Calculated properties

Crystal & Symmetry & Functional & Result \\
\hline
Hf2IrAl3 & P63/mmc & r²SCAN & average volume of hafnium atoms by Bader partitioning 15.8 Å3; average volume of iridium atoms by Bader partitioning 33.6 Å3; average volume of aluminum atoms by Bader partitioning 11.5 Å3 \\
C$_6$H$_5$FeO$_5$S & C2/c & r2SCAN+rVV10 & average volume of iron atoms by Bader partitioning 9.7 Å3; average volume of hydrogen atoms by Bader partitioning 6.0 Å3; average volume of carbon atoms by Bader partitioning 8.9 Å3; average volume of oxygen atoms by Bader partitioning 18.5 Å3; average volume of sulfur atoms by Bader partitioning 22.0 Å3 \\